{"formula": "Ag2CdSnSe3S", "sg": "Pc, No. 7", "xc": "r2SCAN+rVV10", "magnetic moment per atom [μB per atom]": 0.00}
{"formula": "Mo-Be compound Mo2Be", "sg": "I4/mcm, No. 140", "xc": "r²SCAN", "magnetic moment per atom [μB per atom]": 0.00}
{"formula": "Y3GaO6", "sg": "Cmc21", "xc": "r²SCAN", "magnetic moment per atom [μB per atom]": 0.00}
{"formula": "barium rhodium boride (BaRh6B4)", "sg": "P6/mmm, No. 191", "xc": "r²SCAN", "magnetic moment per atom [μB per atom]": 0.00}